We ran vdW-DF-C09 on the (010) surface of PtPdGeSi (Pmc21) (12.2 Å film) and found that its work function is 4.32 eV.